r2SCAN gives Ba2SiGeTe6 in P-1 (P-1 order with 0% unlike pairs) a ΔE vs. P1 order of -0.666 meV/atom.

HSE06+D3 predicts that Se<sub>3</sub>S in C2 (C2 atomic arrangement with 50% mixed pairs) has a ΔE vs. P1 order of -8.043 meV/atom.